Relaxed structures from a DFT study of a recoiling O atom in InGaZnO4; layered, Ga/Zn-ordered structure, axes b < a < c, bonded to 1 Ga and 3 In, 182-atom cell at 0 K, 39° from pointing at a bonded neighbour, on a line that passes 0.5 Å from the O atom 3.3 Å ahead

They can include metastable forms, forms that only their symmetry keeps from distorting, and reference structures, such as a clean host or a free molecule. Many lattices were held, and may come from another functional. Learned potentials proposed many of the starting structures, and made any amorphous part.

A supercell after a recoil (26 Ga, 26 In, 104 O and 26 Zn atoms), relaxed in r2SCAN:
182
Lattice="-9.5233 -3.3002 -8.601 7.7656 -6.6004 -8.5974 3.7603 -9.9006 8.5998" pbc="T T T"
Zn -0.806 -9.885 -15.945
O -3.716 -8.217 -14.061
O -0.846 -9.895 -13.971
In -2.764 -9.901 -13.023
In 0.137 -8.212 -13.045
In 0.102 -14.813 -12.858
In 0.109 -11.512 -12.917
O -1.791 -8.248 -11.955
O 1.057 -13.138 -11.855
O 1.059 -9.827 -11.918
O -4.607 -6.549 -11.884
O -1.814 -11.477 -11.756
O 3.921 -8.184 -11.717
Ga -1.851 -8.264 -10.128
Zn 1.066 -9.88 -9.971
Zn 1.033 -6.506 -9.963
Zn 1.045 -16.453 -9.867
Zn 1.054 -13.14 -9.866
Zn -4.71 -6.604 -9.899
Ga -1.799 -11.501 -9.814
Ga 3.957 -11.498 -9.842
Ga 3.915 -8.204 -9.787
Ga -7.557 -4.924 -9.788
O -2.726 -6.718 -9.69
O 3.027 -13.14 -9.623
O 2.996 -9.862 -9.606
O 2.969 -6.557 -9.575
O 0.041 -14.791 -9.505
O 0.052 -11.464 -9.478
O -2.678 -9.81 -9.512
O -5.712 -8.246 -9.484
O -0.063 -8.209 -9.53
O 5.785 -8.242 -9.522
O -5.689 -4.935 -9.51
O -2.405 -5.178 -7.897
O -1.795 -14.792 -7.663
O 3.976 -14.781 -7.675
O 3.972 -11.493 -7.661
O 3.96 -8.233 -7.66
O -7.537 -4.946 -7.665
O 0.952 -16.457 -7.562
O 0.977 -13.138 -7.55
O -1.786 -11.515 -7.633
O 6.735 -9.894 -7.574
Ga 0.061 -8.226 -7.63
O -4.844 -6.624 -7.552
O 6.723 -6.589 -7.56
O -4.777 -9.873 -7.539
Ga 0.057 -14.794 -7.368
Ga 5.819 -11.534 -7.352
O 0.967 -9.821 -7.446
Ga 5.822 -8.249 -7.389
O 0.996 -6.649 -7.415
Ga -5.68 -4.929 -7.352
Zn 2.935 -16.428 -7.34
Zn -2.81 -13.154 -7.264
Zn 2.952 -13.131 -7.284
Ga 0.059 -11.498 -7.314
Ga -5.748 -8.253 -7.329
Ga 0.293 -4.903 -7.269
Zn -2.806 -9.896 -7.226
Zn 2.944 -9.873 -7.247
Zn -2.947 -6.879 -7.194
Zn 2.98 -6.601 -7.227
O -1.611 -8.277 -6.917
O -1.512 -4.543 -6.947
O 2.907 -16.432 -5.356
O 0.051 -14.786 -5.424
O 5.814 -14.816 -5.408
O 0.066 -11.497 -5.37
O 5.816 -11.531 -5.397
O 5.803 -8.259 -5.439
O -5.752 -8.22 -5.388
O -5.717 -4.899 -5.413
O -2.854 -13.161 -5.275
O 2.906 -13.159 -5.293
O 2.889 -9.868 -5.259
O 8.65 -9.872 -5.285
O -2.953 -6.527 -5.259
O 0.289 -4.913 -5.317
O -2.924 -3.161 -5.252
O -2.948 -9.93 -5.242
O 2.926 -6.566 -5.24
In -1.849 -4.882 -4.452
In 0.998 -16.451 -4.387
In 6.756 -16.461 -4.271
In -1.863 -14.795 -4.253
In 3.882 -14.814 -4.32
In 1.012 -13.181 -4.274
In 6.759 -13.175 -4.253
In -1.888 -11.517 -4.26
In 3.914 -11.535 -4.275
In 6.766 -9.873 -4.257
In -2.019 -8.218 -4.343
In 3.912 -8.222 -4.271
In 3.936 -4.893 -4.275
In -4.777 -3.249 -4.252
In -4.822 -9.879 -4.244
In -4.814 -6.534 -4.232
In 1.047 -3.209 -4.233
In 1.075 -9.961 -4.135
In 1.123 -6.455 -4.074
O -0.881 -9.764 -3.373
O -0.88 -6.634 -3.442
O 4.817 -16.485 -3.302
O -0.88 -13.143 -3.253
O 4.864 -9.874 -3.263
O 4.924 -6.563 -3.277
O -0.902 -3.3 -3.306
O 1.96 -14.851 -3.155
O 4.85 -13.205 -3.24
O -6.703 -9.865 -3.243
O -3.859 -8.211 -3.152
O 1.957 -8.221 -3.177
O -3.801 -4.888 -3.17
O 7.694 -14.828 -3.128
O 2.008 -11.572 -3.124
O -3.828 -11.52 -3.132
O 7.703 -11.514 -3.14
O 2.056 -4.833 -3.086
Zn -0.962 -6.573 -1.398
Zn -0.92 -13.172 -1.26
Zn 4.818 -13.176 -1.255
Zn 4.825 -9.857 -1.273
Zn -0.947 -9.843 -1.317
Zn 4.842 -6.566 -1.291
Zn -0.952 -3.301 -1.314
Ga 1.895 -14.864 -1.239
Ga 7.692 -14.816 -1.188
Ga -3.817 -11.508 -1.203
Ga 1.975 -11.509 -1.174
Ga 7.703 -11.507 -1.199
Ga -3.823 -8.193 -1.209
Ga 1.941 -8.207 -1.184
Ga 1.957 -4.903 -1.155
O 1.027 -9.863 -1.112
O 1.008 -6.556 -1.126
O -4.725 -13.171 -0.975
O 1.067 -13.15 -0.995
O 6.797 -13.161 -1.011
O -4.739 -9.851 -1.002
O 6.802 -9.839 -1.012
O -1.96 -8.201 -0.96
O 1.019 -3.259 -1.011
O 9.557 -14.829 -0.898
O -1.951 -11.49 -0.943
O 3.83 -11.517 -0.881
O 3.803 -8.204 -0.924
O -1.957 -4.95 -0.938
O 3.736 -14.854 -0.738
O 7.703 -14.833 0.948
O -3.807 -11.495 0.94
O 1.975 -11.423 0.928
O 1.946 -8.19 0.903
O 1.925 -4.944 0.929
O -1.067 -13.139 1.018
O -1.017 -9.839 1.017
O -1.027 -6.57 1.04
O 4.827 -13.122 1.05
O 4.74 -9.843 1.056
Ga 9.57 -14.828 1.198
Ga -1.957 -11.48 1.212
Ga -1.943 -8.202 1.245
Ga 3.838 -11.502 1.265
Ga 3.811 -8.21 1.259
Zn 0.934 -3.269 1.333
Zn 6.776 -13.147 1.366
Zn 0.85 -12.955 1.369
Zn 0.934 -9.815 1.38
Zn 0.914 -6.568 1.359
O -1.936 -11.489 3.158
O 3.807 -11.511 3.201
O 3.764 -8.218 3.198
O 6.709 -13.139 3.338
O 0.898 -9.855 3.34
O 0.89 -6.573 3.334
In 4.758 -9.852 4.313
In 1.873 -11.501 4.379
In 1.861 -8.218 4.358
O 2.867 -9.864 5.349
O 5.731 -11.48 5.471
Zn 2.818 -9.894 7.328
